| Formula | Case | Method | Remark | Change in total energy per unit area [meV/Å²] |
|---|---|---|---|---|
| single-layer SnSe₂ stacked on polar single-layer CuBiP₂Se₆ | commensurate √3×√3 on 1×1 cells, rotated by 30°, strain applied to the polar layer, as its dipole turns from pointing away from SnSe₂ to pointing at it | optB86b-vdW | not checked against measurements; sensitive to the choice of valence shells | -0.39 |